Formula & Space group & Theory & Remark & Mixing enthalpy with respect to R3m TaS$_{2}$ and R3m NbS$_{2}$ [meV per atom] \\
\hline
TaNb3S8 & R3m & PET-OMat-S (machine-learned potential) & doubtful: it includes the strain energy of another functional's geometry & 1.283 \\